Computed values

SCAN gives HgGeS [P3m1] (-2.4% biaxial strain in the (0001) plane) a calculated direct gap E_g,dir of 1.277 eV.